Computed values

Calculations on an H atom (neighbours In at 1.88 Å (which has 5 O), Ga at 2.08 Å (3 O), In at 2.32 Å (3 O); nearest O at 2.72 and 2.74 Å) at an O vacancy holding one H (charge 0; as H on metal; the missing O was bonded to 2 In and 1 Ga; nearest metals In at 2.0 Å, In at 2.1 Å, Ga at 2.2 Å, Ga at 3.4 Å and In at 3.5 Å) in amorphous InGaZnO4 (cooled at 270 K/ps) with HSE06 on r2SCAN geometries (remark: a learned potential made the glass; the structure isn't a minimum in HSE06; this form is never the stable one in HSE06) yield a s-orbital spin population in the atom's PAW sphere of 0.045 electrons. Calculations on a Ga atom (neighbours O at 1.88, 1.89, 1.90, 1.99 and 2.12 Å; nearest metal Ga at 2.88 Å; 6.07 Å from the defect) at an O vacancy holding one H (charge 0; as H on metal; the missing O was bonded to 2 Ga and 2 Zn; nearest metals Zn at 1.9 Å, Ga at 2.0 Å, Zn at 2.4 Å, Ga at 2.4 Å and Zn at 3.4 Å) in amorphous Ga-Zn oxide (Ga:Zn = 2:1) with LAK on r2SCAN geometries (remark: a learned potential made the glass; it may ionize in a larger cell; this form is never the stable one in HSE06) yield a s-orbital spin population in the atom's PAW sphere of 0.007 electrons, a spin-up minus spin-down p occupancy of the atom's PAW sphere of 0.004 electrons and a d component of the site-projected spin magnetisation (PAW sphere) of 0.001 electrons.